r2SCAN predicts that Zr$_2$TiV [Fm$\bar{3}$m] has a states at the Fermi level of 0.71 per eV per atom. r2SCAN predicts that V$_3$Ni$_2$Pd$_2$As$_4$ [Pm] has a states at the Fermi level of 0.49 per eV per atom.